Calculated properties

Crystal	Symmetry	Functional	Result
Al4NiMg	Pmma	r2SCAN	interband ε2 (3 eV) 18; interband ε2 (5 eV) 5.0
Ru3MoP2	Pmc21	r2SCAN	interband ε2 (0.5 eV) 22; interband ε2 (0.75 eV) 47; interband ε2 (1 eV) 39; interband ε2 (1.25 eV) 35; interband ε2 (1.5 eV) 40; interband ε2 (2 eV) 35
CaPtAu2	P4/mmm	r2SCAN	interband ε2 (0.5 eV) 45; interband ε2 (0.75 eV) 49; interband ε2 (1 eV) 46; interband ε2 (1.25 eV) 38; interband ε2 (1.5 eV) 31; interband ε2 (2 eV) 16
YAg2Al5	Immm	r2SCAN	interband ε2 (3 eV) 20; interband ε2 (5 eV) 4.2
Mn4MoTa5	P4/mmm	r2SCAN	interband ε2 (0.5 eV) 25; interband ε2 (0.75 eV) 22; interband ε2 (1 eV) 19; interband ε2 (1.25 eV) 25; interband ε2 (1.5 eV) 29; interband ε2 (2 eV) 36
Zn2Ti3	I4/mmm	r2SCAN	interband ε2 (3 eV) 14; interband ε2 (5 eV) 6.0
CuSr2SbP	Cmc21	r²SCAN+rVV10	interband ε2 (0.5 eV) 17; interband ε2 (0.75 eV) 4.9; interband ε2 (1 eV) 3.5; interband ε2 (1.25 eV) 3.6; interband ε2 (1.5 eV) 7.0; interband ε2 (2 eV) 5.1
Sn2PdSc6	P-62m	r2SCAN	interband ε2 (3 eV) 11; interband ε2 (5 eV) 8.0